Within PBE, the (100) Cr2Tl surface [I4/mmm] (7.6 Å thin film) (remark: doubtful: it includes the strain energy of another functional's geometry) is found to have a surface energy of 1.12 J/m2.

the (11-20) GeSiCSn surface [R3m] (9.4 Å thin film) was studied in PET-OMAD-S (machine-learned potential), where its surface energy equals 1.18 J/m2.